Crystal; Space group; Case; Method; Remark; Result
monoclinic Ca2In2Bi3; C2/m, No. 12; (110)-oriented surface, 8.7 Å thick film; EV93; -; DOS near EF (about ±0.2 eV) 0.577 states/eV per atom
tetragonal Ti5WCo4; P4/mmm, No. 123; (110)-oriented surface, 4.3 Å thick film; r²SCAN+rVV10; doubtful; DOS near EF (about ±0.2 eV) 0.904 states/eV per atom
monoclinic La6SbTe3S2; C2/m, No. 12; (010)-oriented surface, 6.5 Å thick film; GGA-PBEsol; -; DOS near EF (about ±0.2 eV) 0.527 states/eV per atom
tetragonal LuAg4; I4/m, No. 87; (110)-oriented surface, 9.4 Å thick film; HSE; -; DOS near EF (about ±0.2 eV) 0.329 states/eV per atom
orthorhombic YWC2; Pnma, No. 62; (110)-oriented surface, 7.2 Å thick film; mTASK; -; DOS near EF (about ±0.2 eV) 0.318 states/eV per atom
tetragonal Zr2TaFe; P4mm, No. 99; (110)-oriented surface, 4.4 Å thick film; r²SCAN; -; "DOS near EF (about ±0.2 eV) 0.964 states/eV per atom; spin polarization around the Fermi energy -0.26 %; maximum local spin moment 1.912 μ_B"
hexagonal LaRuZn; P-62m, No. 189; (10-10)-oriented surface, 18.0 Å thick film; HSE; -; DOS near EF (about ±0.2 eV) 0.394 states/eV per atom
tetragonal ZrNiCuSi2; I-4m2, No. 119; (100)-oriented surface, 3.7 Å thick film; SCAN+rVV10; -; DOS near EF (about ±0.2 eV) 0.463 states/eV per atom
Y6RuGa2; P-62m; (10-10) surface, 20.0 Å film; HSE; -; DOS near EF (about ±0.2 eV) 0.680 states/eV per atom
monoclinic TiV4Cr; C2/m, No. 12; (010)-oriented surface, 10.4 Å thick film; optB88-vdW; -; DOS near EF (about ±0.2 eV) 1.423 states/eV per atom
tetragonal Co5GaAl4; P4/mmm, No. 123; (110)-oriented surface, 8.0 Å thick film; r²SCAN; -; DOS near EF (about ±0.2 eV) 0.605 states/eV per atom
tetragonal Ir2Zn2B; P4/mbm, No. 127; (100)-oriented surface, 11.3 Å thick film; GGA-PBEsol; doubtful; DOS near EF (about ±0.2 eV) 0.424 states/eV per atom
tetragonal Ti2NbPd; P4/mmm, No. 123; (110)-oriented surface, 11.2 Å thick film; HSE; -; DOS near EF (about ±0.2 eV) 0.869 states/eV per atom
rhombohedral Ca2LaAg2Ge2; R-3m, No. 166; (11-20)-oriented surface, 6.8 Å thick film; HSE; -; DOS near EF (about ±0.2 eV) 0.390 states/eV per atom
hexagonal NbSi2; -; (11-20)-oriented surface, 4.0 Å thick film; r²SCAN; -; DOS near EF (about ±0.2 eV) 0.549 states/eV per atom
HfAu5; C2/m; (110) surface, 14.4 Å film; HSE; -; DOS near EF (about ±0.2 eV) 0.330 states/eV per atom